DFT results

When H_i in Te4O9 (space group R-3) is calculated with the study of a defect in DD-RSH-CAM (with r²SCAN+rVV10's lattice and size correction), the formation energy of interstitial H⁺ with the Fermi level at the valence band maximum (DD-RSH-CAM, H2 gas reference) is -2.59 eV.